Within r2SCAN, HfPt2Cu in I4/mmm is found to have a cell volume per atom of 15.4 Å3/atom.